hydroxylated monoclinic ZrO2(-111) facet bearing 4.5 bridging OH groups per square nanometer, reaction O-H* + Mo(C6H6)2 → O-Mo(C6H6)(C6H6·H)*, 10 Pa gas pressure, 1.33 nm² cell by transition-state theory on rev-vdW-DF2//r²SCAN+rVV10 (remark: this method missed its lab check on sticking probabilities; a lower path may exist; a structure isn't fully relaxed; from a constrained structure, not a true saddle; with estimated vibrations) → log10 of net reaction events per site per second at 150 °C, disregarding competing reactions -24.7, log10 of net reaction events per site per second at 250 °C, disregarding competing reactions -20.0, log10 of net reaction events per site per second at 350 °C, disregarding competing reactions -16.9, log10 of net reaction events per site per second at 450 °C, disregarding competing reactions -14.8
bare Cu(111), reaction Ru(EtCp)2 → Ru(EtCp)* + EtCp* (Ru(EtCp)2 = bis(ethylcyclopentadienyl)ruthenium) at a full inhibitor layer of pyridine (bound by pyridine → C5H4N* + ½ H2; 4.7 per nm²), 1.48 nm² cell, gas at 10 Pa by transition-state theory on r²SCAN+rVV10 (remark: not checked against measurements; a surface atom is drawn up, over an unknown barrier; from a constrained structure, not a true saddle; the final products' energy is unknown; with estimated vibrations) → log10 of net reaction events per site per second at 150 °C, disregarding competing reactions -44.0, log10 of net reaction events per site per second at 250 °C, disregarding competing reactions -35.7, log10 of net reaction events per site per second at 350 °C, disregarding competing reactions -30.1
amorphous Al2O3 surface with an OH density of 7.2 nm⁻², reaction O-[C3H7Cl2Si]* + MoCl5 → O-MoCl4* + [C3H7Cl2Si]Cl at a full inhibitor layer of trichloro(propyl)silane (bound by Si(nPr)Cl3 + H* → SiC3H7Cl2* + HCl; 2.7 per nm²), less one molecule per cell,, 10 Pa gas pressure, 1.11 nm² cell by transition-state theory on optB88-vdW//r²SCAN+rVV10 (remark: not checked against measurements; an unconfirmed saddle; one patch of a glass that a learned potential made; the slab has a lower form; with estimated vibrations) → log10 of net reaction events per site per second at 250 °C, disregarding competing reactions -3.1, log10 of net reaction events per site per second at 400 °C, disregarding competing reactions -2.6, log10 of net reaction events per site per second at 550 °C, disregarding competing reactions -2.3
TiN(111) with a full monolayer of O at the next-layer N lattice sites and 1/3 ML H bonded to O, reaction O-H* + MoCl5 → O-MoCl4* + HCl at a full inhibitor layer of trimethoxy(propyl)silane (bound by Si(nPr)(OMe)3 + H* → SiC5H13O2* + CH4O; 1.8 per nm²), less one molecule per cell,, 10 Pa gas pressure, 1.62 nm² cell by transition-state theory on rev-vdW-DF2//r²SCAN+rVV10 (remark: not checked against measurements; each molecule is taken to wait as the bound ion; the adsorbed precursor is ionized, so this holds only at about one per cell; with estimated vibrations) → log10 of net reaction events per site per second at 250 °C, disregarding competing reactions 3.0, log10 of net reaction events per site per second at 400 °C, disregarding competing reactions 4.1, log10 of net reaction events per site per second at 550 °C, disregarding competing reactions 4.0
methylated amorphous SiO2 (a model of SiOCH), with 2.8 Si-CH3 and 1.4 OH per nm², reaction EtOH → OEt* + H* (by O-H scission, opening one of the surface's Si-O bonds; EtOH = ethanol), 1.45 nm² cell, gas at 10 Pa by transition-state theory on ωB97M-V//r²SCAN+rVV10 (remark: r2SCAN+rVV10 missed its lab check on sticking probabilities; one patch of a glass that a learned potential made; the product can fall back, so it assumes a further step that takes 1 s; the slab may have a lower form) → log10 of net reaction events per site per second at 150 °C, disregarding competing reactions -3.8, log10 of net reaction events per site per second at 250 °C, disregarding competing reactions -5.5, log10 of net reaction events per site per second at 350 °C, disregarding competing reactions -6.7, log10 of net reaction events per site per second at 450 °C, disregarding competing reactions -7.5
OH- and NH-terminated β-Si3N4(0001) (6.0 OH/nm², 6.0 NH/nm²), reaction N-H* + Ru(EtCp)(NC4H4) → N-Ru(EtCp)* + pyrrole (Ru(EtCp)(NC4H4) = (ethylcyclopentadienyl)(pyrrolyl)ruthenium), 10 Pa gas pressure, 1.50 nm² cell by transition-state theory on optB88-vdW//r²SCAN+rVV10 (remark: r2SCAN+rVV10 missed its lab check on sticking probabilities; a higher saddle may lie on the way; other bonds change too; the saddle may be that of another motion; the slab has a lower form; with estimated vibrations) → log10 of net reaction events per site per second at 150 °C, disregarding competing reactions -6.7, log10 of net reaction events per site per second at 250 °C, disregarding competing reactions -4.6, log10 of net reaction events per site per second at 350 °C, disregarding competing reactions -3.3, log10 of net reaction events per site per second at 450 °C, disregarding competing reactions -2.4
clean W(110), reaction MoOF4 → MoF4* + O*, 10 Pa gas pressure, 1.13 nm² cell by transition-state theory on rev-vdW-DF2//r²SCAN+rVV10 (remark: this method missed its lab check on sticking probabilities; a higher saddle may lie on the way; a structure isn't fully relaxed; the adsorbed molecule has a nearly broken bond) → log10 of net reaction events per site per second at 150 °C, disregarding competing reactions 4.3, log10 of net reaction events per site per second at 250 °C, disregarding competing reactions 4.2, log10 of net reaction events per site per second at 350 °C, disregarding competing reactions 4.2, log10 of net reaction events per site per second at 450 °C, disregarding competing reactions 4.1
amorphous HfO2 surface with an OH density of 6.7 nm⁻², reaction O-[C5H13O2Si]* + MoO2Cl2 → O-MoOCl2(O[C5H13O2Si])* at a full inhibitor layer of trimethoxy(propyl)silane (bound by Si(nPr)(OMe)3 + H* → SiC5H13O2* + CH4O; 2.5 per nm²), 10 Pa gas pressure, 1.19 nm² cell by transition-state theory on optB88-vdW//r²SCAN+rVV10 (remark: not checked against measurements; an unconfirmed saddle; one patch of a glass that a learned potential made; the product can fall back, so it assumes a further step that takes 1 s; with estimated vibrations) → log10 of net reaction events per site per second at 250 °C, disregarding competing reactions -11.4, log10 of net reaction events per site per second at 400 °C, disregarding competing reactions -12.0, log10 of net reaction events per site per second at 550 °C, disregarding competing reactions -12.3